First-principles data

r²SCAN with spin–orbit coupling run on hexagonal Cs2Pt [P6_3/mmc, hexagonal], free holes (remark: The undoped crystal's own electrons and holes change the coefficient by 10 μV/K or more up to 10¹⁸ per cm³ at 900 K, and the second set's often at heavier doping and lower temperature too. Those values hang on the gap, and on giving electrons and holes the same relaxation time. HSE06 gives these bands a gap of 2.17 eV; The holes are so heavy that they may hop rather than move in bands, which the calculation assumes) finished: S (600 K, doping 1e+18 cm⁻³) = 873 μV K⁻¹, S (600 K, doping 1e+19 cm⁻³) = 675 μV K⁻¹, S (600 K, doping 1e+20 cm⁻³) = 477 μV K⁻¹, S (600 K, doping 1e+21 cm⁻³) = 280 μV K⁻¹
r²SCAN with spin–orbit coupling run on monoclinic BaAs2 [Pc, monoclinic], free holes (remark: The undoped crystal's own electrons and holes change the coefficient by 10 μV/K or more up to 10¹⁹ per cm³ at 600 K and up to 10²⁰ at 900 K, and the second set's often at heavier doping and lower temperature too. Those values, of which some even have their sign reversed, hang on the gap, and on giving electrons and holes the same relaxation time. r2SCAN usually makes a gap too narrow. HSE06 gives these bands a gap of 0.82 eV) finished: S (600 K, doping 1e+18 cm⁻³) = 43 μV K⁻¹, S (600 K, doping 1e+19 cm⁻³) = 498 μV K⁻¹, S (600 K, doping 1e+20 cm⁻³) = 335 μV K⁻¹, S (600 K, doping 1e+21 cm⁻³) = 142 μV K⁻¹
r²SCAN with spin–orbit coupling run on monoclinic ZnAs2, free holes (remark: The undoped crystal's own electrons and holes change the coefficient by 10 μV/K or more up to 10¹⁸ per cm³ at 600 K and up to 10¹⁹ at 900 K, and the second set's often at heavier doping and lower temperature too. Those values hang on the gap, and on giving electrons and holes the same relaxation time. r2SCAN usually makes a gap too narrow. HSE06 gives these bands a gap of 0.91 eV) finished: S (600 K, doping 1e+18 cm⁻³) = 504 μV K⁻¹, S (600 K, doping 1e+19 cm⁻³) = 354 μV K⁻¹, S (600 K, doping 1e+20 cm⁻³) = 169 μV K⁻¹, S (600 K, doping 1e+21 cm⁻³) = 49 μV K⁻¹
r²SCAN with spin–orbit coupling run on monoclinic Ba2Nb6O15(TeO3)2 [C2/m, monoclinic], conduction-band electrons finished: S (600 K, doping 1e+18 cm⁻³) = -737 μV K⁻¹, S (600 K, doping 1e+19 cm⁻³) = -539 μV K⁻¹, S (600 K, doping 1e+20 cm⁻³) = -341 μV K⁻¹, S (600 K, doping 1e+21 cm⁻³) = -147 μV K⁻¹
r²SCAN with spin–orbit coupling run on tetragonal CaBi2O6 [P4_2/mnm, tetragonal], free holes (remark: The undoped crystal's own electrons and holes change the coefficient by 10 μV/K or more up to 10¹⁹ per cm³ at 300 K, up to 10²⁰ at 600 K and up to 10²¹ at 900 K, and the second set's often at heavier doping and lower temperature too. Those values, of which some even have their sign reversed, hang on the gap, and on giving electrons and holes the same relaxation time. r2SCAN usually makes a gap too narrow. HSE06 gives these bands a gap of 0.99 eV) finished: S (600 K, doping 1e+18 cm⁻³) = -132 μV K⁻¹, S (600 K, doping 1e+19 cm⁻³) = -103 μV K⁻¹, S (600 K, doping 1e+20 cm⁻³) = 190 μV K⁻¹, S (600 K, doping 1e+21 cm⁻³) = 122 μV K⁻¹
HSE06 with spin–orbit coupling run on monoclinic Sr2In2O5 [C2/m, monoclinic], free holes finished: S (600 K, doping 1e+18 cm⁻³) = 737 μV K⁻¹, S (600 K, doping 1e+19 cm⁻³) = 538 μV K⁻¹, S (600 K, doping 1e+20 cm⁻³) = 341 μV K⁻¹, S (600 K, doping 1e+21 cm⁻³) = 157 μV K⁻¹
r²SCAN with spin–orbit coupling run on Rh2O3(II)-type In2O3, free holes (remark: The undoped crystal's own electrons and holes change the coefficient by 10 μV/K or more up to 10¹⁸ per cm³ at 900 K, and the second set's often at heavier doping and lower temperature too. Those values hang on the gap, and on giving electrons and holes the same relaxation time. r2SCAN usually makes a gap too narrow. HSE06 gives these bands a gap of 2.48 eV; The holes are so heavy that they may hop rather than move in bands, which the calculation assumes) finished: S (600 K, doping 1e+18 cm⁻³) = 892 μV K⁻¹, S (600 K, doping 1e+19 cm⁻³) = 694 μV K⁻¹, S (600 K, doping 1e+20 cm⁻³) = 495 μV K⁻¹, S (600 K, doping 1e+21 cm⁻³) = 298 μV K⁻¹
HSE06 with spin–orbit coupling run on rhombohedral Ag3SF [R3, rhombohedral], free holes finished: S (600 K, doping 1e+18 cm⁻³) = 732 μV K⁻¹, S (600 K, doping 1e+19 cm⁻³) = 533 μV K⁻¹, S (600 K, doping 1e+20 cm⁻³) = 337 μV K⁻¹, S (600 K, doping 1e+21 cm⁻³) = 156 μV K⁻¹
HSE06 with spin–orbit coupling run on monoclinic KLaPdO3 [C2/m, monoclinic], conduction-band electrons finished: S (600 K, doping 1e+18 cm⁻³) = -654 μV K⁻¹, S (600 K, doping 1e+19 cm⁻³) = -456 μV K⁻¹, S (600 K, doping 1e+20 cm⁻³) = -261 μV K⁻¹, S (600 K, doping 1e+21 cm⁻³) = -90 μV K⁻¹
HSE06 with spin–orbit coupling run on monoclinic ZnInGaTe2Se2 [C2, monoclinic], conduction-band electrons finished: S (600 K, doping 1e+18 cm⁻³) = -443 μV K⁻¹, S (600 K, doping 1e+19 cm⁻³) = -250 μV K⁻¹, S (600 K, doping 1e+20 cm⁻³) = -95 μV K⁻¹
r²SCAN with spin–orbit coupling run on NaBrO3 [P213], holes (remark: The holes are so heavy that they may hop rather than move in bands, which the calculation assumes) finished: S (600 K, doping 1e+18 cm⁻³) = 832 μV K⁻¹, S (600 K, doping 1e+19 cm⁻³) = 634 μV K⁻¹, S (600 K, doping 1e+20 cm⁻³) = 435 μV K⁻¹, S (600 K, doping 1e+21 cm⁻³) = 232 μV K⁻¹
HSE06 with spin–orbit coupling run on triclinic K2CdCr2O8·2H2O [P-1, triclinic], conduction-band electrons finished: S (600 K, doping 1e+18 cm⁻³) = -762 μV K⁻¹, S (600 K, doping 1e+19 cm⁻³) = -564 μV K⁻¹, S (600 K, doping 1e+20 cm⁻³) = -366 μV K⁻¹, S (600 K, doping 1e+21 cm⁻³) = -169 μV K⁻¹
HSE06 with spin–orbit coupling run on beta-As2Te3 [R-3m, rhombohedral], free holes finished: S (600 K, doping 1e+18 cm⁻³) = 118 μV K⁻¹, S (600 K, doping 1e+19 cm⁻³) = 354 μV K⁻¹, S (600 K, doping 1e+20 cm⁻³) = 194 μV K⁻¹, S (600 K, doping 1e+21 cm⁻³) = 84 μV K⁻¹
r²SCAN with spin–orbit coupling run on monoclinic AgSO3F [P2_1, monoclinic], free holes (remark: The holes are so heavy that they may hop rather than move in bands, which the calculation assumes) finished: S (600 K, doping 1e+18 cm⁻³) = 764 μV K⁻¹, S (600 K, doping 1e+19 cm⁻³) = 566 μV K⁻¹, S (600 K, doping 1e+20 cm⁻³) = 367 μV K⁻¹, S (600 K, doping 1e+21 cm⁻³) = 166 μV K⁻¹
HSE06 with spin–orbit coupling run on orthorhombic MoO3 [Pnma, orthorhombic], free holes finished: S (600 K, doping 1e+18 cm⁻³) = 815 μV K⁻¹, S (600 K, doping 1e+19 cm⁻³) = 617 μV K⁻¹, S (600 K, doping 1e+20 cm⁻³) = 419 μV K⁻¹, S (600 K, doping 1e+21 cm⁻³) = 224 μV K⁻¹
HSE06 with spin–orbit coupling run on hexagonal Sr(OH)Cl [P6_3mc, hexagonal], conduction-band electrons finished: S (600 K, doping 1e+18 cm⁻³) = -469 μV K⁻¹, S (600 K, doping 1e+19 cm⁻³) = -274 μV K⁻¹, S (600 K, doping 1e+20 cm⁻³) = -107 μV K⁻¹
r²SCAN with spin–orbit coupling run on orthorhombic SrYCuSe2S [Cmcm, orthorhombic], conduction-band electrons finished: S (600 K, doping 1e+18 cm⁻³) = -522 μV K⁻¹, S (600 K, doping 1e+19 cm⁻³) = -326 μV K⁻¹, S (600 K, doping 1e+20 cm⁻³) = -146 μV K⁻¹, S (600 K, doping 1e+21 cm⁻³) = -43 μV K⁻¹
r²SCAN with spin–orbit coupling run on monoclinic Zn2Sn2As3P [C2, monoclinic], conduction-band electrons (remark: The undoped crystal's own electrons and holes change the coefficient by 10 μV/K or more up to 10¹⁸ per cm³ at 900 K, and the second set's often at heavier doping and lower temperature too. Those values hang on the gap, and on giving electrons and holes the same relaxation time. r2SCAN usually makes a gap too narrow. HSE06 gives these bands a gap of 0.95 eV) finished: S (600 K, doping 1e+18 cm⁻³) = -221 μV K⁻¹, S (600 K, doping 1e+19 cm⁻³) = -105 μV K⁻¹, S (600 K, doping 1e+20 cm⁻³) = -127 μV K⁻¹
HSE06 with spin–orbit coupling run on cubic Cs2RbBiF6 [Fm-3m, cubic], free holes finished: S (600 K, doping 1e+18 cm⁻³) = 747 μV K⁻¹, S (600 K, doping 1e+19 cm⁻³) = 549 μV K⁻¹, S (600 K, doping 1e+20 cm⁻³) = 351 μV K⁻¹, S (600 K, doping 1e+21 cm⁻³) = 152 μV K⁻¹
r²SCAN with spin–orbit coupling run on BiTeSe [C2/m], electrons (remark: The undoped crystal's own electrons and holes change the coefficient by 10 μV/K or more up to 10¹⁸ per cm³ at 300 K, up to 10¹⁹ at 600 K and up to 10²⁰ at 900 K, and the second set's often at heavier doping and lower temperature too. Those values hang on the gap, and on giving electrons and holes the same relaxation time. r2SCAN usually makes a gap too narrow. HSE06 gives these bands a gap of 0.33 eV) finished: S (600 K, doping 1e+18 cm⁻³) = -3 μV K⁻¹, S (600 K, doping 1e+19 cm⁻³) = -238 μV K⁻¹, S (600 K, doping 1e+20 cm⁻³) = -230 μV K⁻¹, S (600 K, doping 1e+21 cm⁻³) = -88 μV K⁻¹
HSE06 with spin–orbit coupling run on wurtz-kesterite Cu2ZnSiS4, free holes finished: S (600 K, doping 1e+18 cm⁻³) = 699 μV K⁻¹, S (600 K, doping 1e+19 cm⁻³) = 501 μV K⁻¹, S (600 K, doping 1e+20 cm⁻³) = 307 μV K⁻¹, S (600 K, doping 1e+21 cm⁻³) = 133 μV K⁻¹
HSE06 with spin–orbit coupling run on orthorhombic K2SiAs2 [Ibam, orthorhombic], conduction-band electrons finished: S (600 K, doping 1e+18 cm⁻³) = -632 μV K⁻¹, S (600 K, doping 1e+19 cm⁻³) = -435 μV K⁻¹, S (600 K, doping 1e+20 cm⁻³) = -243 μV K⁻¹, S (600 K, doping 1e+21 cm⁻³) = -101 μV K⁻¹
r²SCAN with spin–orbit coupling run on Cu2ZrTeS2 [C2/m], holes (remark: The undoped crystal's own electrons and holes change the coefficient by 10 μV/K or more up to 10¹⁹ per cm³ at 600 K and up to 10¹⁹ at 900 K, and the second set's often at heavier doping and lower temperature too. Those values hang on the gap, and on giving electrons and holes the same relaxation time. r2SCAN usually makes a gap too narrow. HSE06 gives these bands a gap of 0.65 eV) finished: S (600 K, doping 1e+18 cm⁻³) = 177 μV K⁻¹, S (600 K, doping 1e+19 cm⁻³) = 257 μV K⁻¹, S (600 K, doping 1e+20 cm⁻³) = 114 μV K⁻¹
HSE06 with spin–orbit coupling run on Sr2WN3 [P-1], electrons finished: S (600 K, doping 1e+18 cm⁻³) = -607 μV K⁻¹, S (600 K, doping 1e+19 cm⁻³) = -409 μV K⁻¹, S (600 K, doping 1e+20 cm⁻³) = -219 μV K⁻¹, S (600 K, doping 1e+21 cm⁻³) = -69 μV K⁻¹
r²SCAN with spin–orbit coupling run on monoclinic Ba2Bi2O2S3 [C2/m, monoclinic], conduction-band electrons finished: S (600 K, doping 1e+18 cm⁻³) = -658 μV K⁻¹, S (600 K, doping 1e+19 cm⁻³) = -460 μV K⁻¹, S (600 K, doping 1e+20 cm⁻³) = -262 μV K⁻¹, S (600 K, doping 1e+21 cm⁻³) = -61 μV K⁻¹
r²SCAN with spin–orbit coupling run on tetragonal Ti2NiRuSb2 [I-42d, tetragonal], free holes (remark: The undoped crystal's own electrons and holes change the coefficient by 10 μV/K or more up to 10¹⁹ per cm³ at 600 K and up to 10²⁰ at 900 K, and the second set's often at heavier doping and lower temperature too. Those values, of which some even have their sign reversed, hang on the gap, and on giving electrons and holes the same relaxation time. HSE06 gives these bands a gap of 0.75 eV) finished: S (600 K, doping 1e+18 cm⁻³) = 178 μV K⁻¹, S (600 K, doping 1e+19 cm⁻³) = 440 μV K⁻¹, S (600 K, doping 1e+20 cm⁻³) = 282 μV K⁻¹, S (600 K, doping 1e+21 cm⁻³) = 152 μV K⁻¹
HSE06 with spin–orbit coupling run on hexagonal WS2 [P-6m2, hexagonal], free holes finished: S (600 K, doping 1e+18 cm⁻³) = 524 μV K⁻¹, S (600 K, doping 1e+19 cm⁻³) = 327 μV K⁻¹, S (600 K, doping 1e+20 cm⁻³) = 148 μV K⁻¹, S (600 K, doping 1e+21 cm⁻³) = 67 μV K⁻¹
r²SCAN with spin–orbit coupling run on rhombohedral La3YZr4O14 [R-3m, rhombohedral], free holes finished: S (600 K, doping 1e+18 cm⁻³) = 789 μV K⁻¹, S (600 K, doping 1e+19 cm⁻³) = 591 μV K⁻¹, S (600 K, doping 1e+20 cm⁻³) = 393 μV K⁻¹, S (600 K, doping 1e+21 cm⁻³) = 197 μV K⁻¹
HSE06 with spin–orbit coupling run on hexagonal RbLi2(BH4)3 [P6_222, hexagonal], conduction-band electrons finished: S (600 K, doping 1e+18 cm⁻³) = -495 μV K⁻¹, S (600 K, doping 1e+19 cm⁻³) = -299 μV K⁻¹, S (600 K, doping 1e+20 cm⁻³) = -121 μV K⁻¹, S (600 K, doping 1e+21 cm⁻³) = -21 μV K⁻¹
r²SCAN with spin–orbit coupling run on tetragonal C10H8CdN2O4S [P-42_1m, tetragonal], conduction-band electrons (remark: The electrons are so heavy that they may hop rather than move in bands, which the calculation assumes) finished: S (600 K, doping 1e+18 cm⁻³) = -752 μV K⁻¹, S (600 K, doping 1e+19 cm⁻³) = -554 μV K⁻¹, S (600 K, doping 1e+20 cm⁻³) = -354 μV K⁻¹, S (600 K, doping 1e+21 cm⁻³) = -147 μV K⁻¹
HSE06 with spin–orbit coupling run on hexagonal LuGaO3 [P6_3cm, hexagonal], conduction-band electrons finished: S (600 K, doping 1e+18 cm⁻³) = -451 μV K⁻¹, S (600 K, doping 1e+19 cm⁻³) = -257 μV K⁻¹, S (600 K, doping 1e+20 cm⁻³) = -99 μV K⁻¹
r²SCAN with spin–orbit coupling run on wurtzite-stannite Cu2HgSiS4, free holes (remark: The undoped crystal's own electrons and holes change the coefficient by 10 μV/K or more up to 10¹⁸ per cm³ at 600 K and up to 10¹⁹ at 900 K, and the second set's often at heavier doping and lower temperature too. Those values, of which some even have their sign reversed, hang on the gap, and on giving electrons and holes the same relaxation time. r2SCAN usually makes a gap too narrow. HSE06 gives these bands a gap of 1.64 eV) finished: S (600 K, doping 1e+18 cm⁻³) = 678 μV K⁻¹, S (600 K, doping 1e+19 cm⁻³) = 492 μV K⁻¹, S (600 K, doping 1e+20 cm⁻³) = 302 μV K⁻¹, S (600 K, doping 1e+21 cm⁻³) = 145 μV K⁻¹